- Pt2SnSe6 in C2/m, no. 12: r2SCAN+rVV10 average second-order on-site IFC of Pt atoms 304 N/m, average second-order on-site IFC of Sn atoms 158 N/m, average second-order on-site IFC of Se atoms 141 N/m
- Ag5(AsO4)F2 in Amm2, no. 38, p-type conduction: HSE06+SOC Seebeck coefficient at 900 K and a carrier concentration of 1e+18 cm⁻³ 671 μV/K, Seebeck coefficient at 900 K and a carrier concentration of 1e+19 cm⁻³ 567 μV/K, Seebeck coefficient at 900 K and a carrier concentration of 1e+20 cm⁻³ 369 μV/K, Seebeck coefficient at 900 K and a carrier concentration of 1e+21 cm⁻³ 169 μV/K
- Sr5V3O12Br in P63/m: r²SCAN square root of the per-axis mean-square displacement (MSD) of Sr at 0 K 0.043 Å, square root of the per-axis mean-square displacement (MSD) of V at 0 K 0.040 Å, square root of the per-axis mean-square displacement (MSD) of O at 0 K 0.066 Å, square root of the per-axis mean-square displacement (MSD) of Br at 0 K 0.048 Å
- EuCoOS in P63mc, no. 186: r²SCAN rms thermal displacement of Eu atoms parallel to c at 298 K 0.106 Å, r.m.s. amplitude of thermal vibration of Eu transverse to the c-axis at T = 298 K 0.077 Å, rms thermal displacement of Co atoms parallel to c at 298 K 0.088 Å, r.m.s. amplitude of thermal vibration of Co transverse to the c-axis at T = 298 K 0.091 Å, rms thermal displacement of O atoms parallel to c at 298 K 0.089 Å, r.m.s. amplitude of thermal vibration of O transverse to the c-axis at T = 298 K 0.092 Å
- calcite-type CrBO3, at 600 kelvin: r2SCAN+U frequency at which the normalised accumulated lattice thermal conductivity for 100 nm crystallites reaches 50% 175 cm^-1, frequency at which the normalised accumulated lattice thermal conductivity for 100 nm crystallites reaches 90% 330 cm^-1
- Dy3CuSnSe7 in P63, at 600 K: r²SCAN frequency at which the normalised accumulated lattice thermal conductivity for 100 nm crystallites reaches 50% 32 cm^-1, frequency at which the normalised accumulated lattice thermal conductivity for 100 nm crystallites reaches 90% 96 cm^-1
- Bi2SeS2 in R-3m, no. 166, at 300 kelvin: r2SCAN+rVV10 frequency at which the normalised accumulated lattice thermal conductivity for 100 nm crystallites reaches 50% 40 cm^-1, frequency at which the normalised accumulated lattice thermal conductivity for 100 nm crystallites reaches 90% 111 cm^-1
- Bi3O5 in C2/m, no. 12: r²SCAN (remark: has imaginary modes) softest phonon mode frequency (negative if unstable) -389 cm^-1
- CsTl2CdCl5 in I4/mcm: r2SCAN+rVV10 cv at 298 K 0.262 kJ/(kg K)
- ReTe2 in P-1: HSE06+SOC carrier concentration n = p in the undoped material at 600 K 7.4e+16 per cm³, carrier concentration n = p in the undoped material at 900 K 2e+18 per cm³
- kotulskite (PdTe): r²SCAN phonon cutoff energy 22 meV
- YWN3 in Pmc21, no. 26: r²SCAN (remark: signs depend on the cell's orientation) e15 component of the piezoelectric stress tensor 1.15 C/m², e24 component of the piezoelectric stress tensor 0.67 C/m², e31 component of the piezoelectric stress tensor 0.64 C/m², e32 component of the piezoelectric stress tensor 0.13 C/m², e33 component of the piezoelectric stress tensor 3.41 C/m²
- Bi6TeO12 in R-3, no. 148, p-type conduction: HSE06+SOC Seebeck coefficient at 300 K and a carrier concentration of 1e+18 cm⁻³ 641 μV/K, Seebeck coefficient at 300 K and a carrier concentration of 1e+19 cm⁻³ 443 μV/K, Seebeck coefficient at 300 K and a carrier concentration of 1e+20 cm⁻³ 250 μV/K, Seebeck coefficient at 300 K and a carrier concentration of 1e+21 cm⁻³ 93 μV/K
- suzukiite (BaVSi2O7): r2SCAN+U and HSE06 high-frequency dielectric constant 2.97, lattice contribution to the static dielectric constant 4.35, optical index n 1.72, linear birefringence 0.015, R (below Eg) 0.071, electronic dipole polarizability 13.8 Å³ per formula unit; vs lab value: BaVSi2O7 (suzukiite): refractive index = 1.739 (at 589 nm, single value)
- laurionite-type Pb(OH)I: r²SCAN largest phonon frequency in the Brillouin zone 3724 cm^-1, highest zone-centre LO frequency 3724 cm^-1, average phonon frequency ⟨ω⟩ 515 cm^-1, Debye temperature from the mean phonon frequency 988 K, largest phonon DOS gap 3031 cm^-1, energy of zero-point lattice vibrations 95.8 meV atom⁻¹
- SrNb4O6 in P4/mmm: r²SCAN axial strain εa (%) at a volume strain of 1% 0.30, percent c-axis strain at 1% volumetric strain 0.39
- Ca3Al3SbSi2O14 in P321, no. 150: r²SCAN axial strain εa (%) at a volume strain of 1% 0.40, percent c-axis strain at 1% volumetric strain 0.21
- Ba2CrNbO6 in P63/mmc, no. 194, at 300 kelvin: r2SCAN+U 50% thermal conductivity accumulation frequency 60 cm^-1, 90% thermal conductivity accumulation frequency 217 cm^-1
- SrCa8Sb6 in R-3, no. 148: HSE06+SOC intrinsic S at T = 900 K (DOS scattering model) 605 μV/K
- Sr3CrNb2O9 in P-3m1, no. 164: r2SCAN+U (remark: has imaginary modes; without LO-TO splitting) highest phonon wavenumber at q = 0 (without LO–TO splitting) 798 cm^-1
- Ba3SrNb2O9 in P63/m, no. 176: r²SCAN square root of the per-axis mean-square displacement (MSD) of Ba at 0 K 0.041 Å, square root of the per-axis mean-square displacement (MSD) of Sr at 0 K 0.038 Å, square root of the per-axis mean-square displacement (MSD) of Nb at 0 K 0.035 Å, square root of the per-axis mean-square displacement (MSD) of O at 0 K 0.067 Å
- Ba3SrBiO6 in R-3, no. 148: r²SCAN Ba-projected mean phonon frequency 97 cm^-1, Sr-projected mean phonon frequency 150 cm^-1, Bi-projected mean phonon frequency 132 cm^-1, O-projected mean phonon frequency 293 cm^-1
- CdIn2Se4 in I-42m: r2SCAN+SOC intrinsic electrical conductivity divided by the relaxation time at 600 K 5.5e-05 ×10¹⁸ per Ω m s, intrinsic electrical conductivity divided by the relaxation time at 900 K 0.0045 ×10¹⁸ per Ω m s
- Ag2CdSnSe2S2 in Fmm2, no. 42: r2SCAN+rVV10 F_vib(50 K) 25 meV atom⁻¹, F_vib(100 K) 17 meV atom⁻¹, F_vib(200 K) -10 meV atom⁻¹, F_vib(298 K) -49 meV atom⁻¹, F_vib(600 K) -210 meV atom⁻¹, F_vib(1000 K) -483 meV atom⁻¹